{"compound": "AgCuZnGeTe₄", "space_group": "I4̄", "method": "HSE", "calculated band gap [eV]": 0.42}
{"compound": "zircon lutetium vanadate", "method": "HSE06+D3", "calculated band gap [eV]": 4.61, "experiment": "band gap 3.8 eV (single crystal)"}
{"compound": "BaGeTeO₆", "space_group": "P312", "method": "DD-RSH-CAM with spin-orbit coupling", "calculated band gap [eV]": 7.09}
{"compound": "RbSr₂BiO₅", "space_group": "Immm", "method": "HSE", "calculated band gap [eV]": 2.86}
{"compound": "tristrontium aluminate", "space_group": "R3̄", "method": "HSE", "calculated band gap [eV]": 4.93, "experiment": "Sr3Al2O6 (Pa-3): band gap 6.3 eV"}
{"compound": "Ba₃Fe₂Ge₄O₁₄", "space_group": "C2", "method": "r²SCAN+U", "calculated band gap [eV]": 2.69}
{"compound": "BaSiP2", "space_group": "C2/c", "method": "HSE", "calculated band gap [eV]": 1.43}
{"compound": "Ca₃PbSe₄", "space_group": "Pmmm", "method": "HSEsol", "calculated band gap [eV]": 2.32}